Calculated properties

At the r²SCAN level, ScNbCo4 (No. 216) ((110) in-plane biaxial strain of +2%) (remark: without LO-TO splitting) shows a highest phonon wavenumber at q = 0 (without LO–TO splitting) of 328 cm⁻¹.

According to SevenNet-l3i5 (machine-learned potential), Zn2Al2O5 (Ima2) (remark: without LO-TO splitting) has a highest phonon wavenumber at q = 0 (without LO–TO splitting) of 783 cm⁻¹.

At the SevenNet-l3i5 (machine-learned potential) level, ordered HgSe0.4Te0.6 (No. 160) (remark: without LO-TO splitting) shows a highest phonon wavenumber at q = 0 (without LO–TO splitting) of 156 cm⁻¹.

At the GGA-PBEsol level, Ru4Al3In9 (P1) (+2.4% biaxial strain in the (001) plane) (remark: without LO-TO splitting) shows a highest phonon wavenumber at q = 0 (without LO–TO splitting) of 336 cm⁻¹.

According to HSE06, Ba2Au (No. 139) (remark: without LO-TO splitting) has a highest phonon wavenumber at q = 0 (without LO–TO splitting) of 98 cm⁻¹.

According to GGA-PBEsol, ZrRhNiCu (No. 47) (remark: without LO-TO splitting) has a highest phonon wavenumber at q = 0 (without LO–TO splitting) of 243 cm⁻¹.

At the r²SCAN level, MgGeN2 (No. 122) (under 3 GPa) (remark: without LO-TO splitting) shows a highest phonon wavenumber at q = 0 (without LO–TO splitting) of 770 cm⁻¹.

At the GGA-PBEsol level, thortveitite-type Sc2Ge2O7 (remark: without LO-TO splitting) shows a highest phonon wavenumber at q = 0 (without LO–TO splitting) of 993 cm⁻¹.

According to r²SCAN, Sc2HfO2 (No. 71) (remark: without LO-TO splitting) has a highest phonon wavenumber at q = 0 (without LO–TO splitting) of 506 cm⁻¹.

At the r²SCAN level, BeCd3Se4 (No. 121) (remark: without LO-TO splitting) shows a highest phonon wavenumber at q = 0 (without LO–TO splitting) of 442 cm⁻¹.

According to GGA-PBEsol, WNi2Al (No. 123) (remark: without LO-TO splitting) has a highest phonon wavenumber at q = 0 (without LO–TO splitting) of 325 cm⁻¹.

According to SevenNet-l3i5 (machine-learned potential), NbTiGe (No. 139) (remark: without LO-TO splitting) has a highest phonon wavenumber at q = 0 (without LO–TO splitting) of 286 cm⁻¹.